formula & method & remark & work function of the separated electrode [eV] & rigid work of separation [J m-2] \\
\hline
crystalline Ta3Zr on amorphous HfO2 with 2 O/nm² between them & r2SCAN & a learned potential made the glass & 4.255 & 3.134 \\
largely disordered PbW on amorphous Al2O3 & r2SCAN & a learned potential made the glass & 3.964 & 0.650 \\